DFT results

Crystal & Case & Functional & Remark & Fermi energy relative to the Si VBM at which charge states +1 and 0 are equally stable [eV] & Distance of the (+1/0) trap level below E_C of Si [eV] & (+1/0) charge transition level above the VBM of amorphous SiO2 [eV] & Depth of the (+1/0) defect level below the conduction band edge of amorphous SiO2 [eV] \\
\hline
As on Si's site near the interface of SiO2 on Si(001) (model 3) & 4-coordinated site (all O) in amorphous SiO2, 1.6 Å away from interface 2 & DFT-HSE06 & one site in one model; not converged with the cell's size; this method missed its lab check & 0.52 & 0.60 & 4.57 & 2.90 \\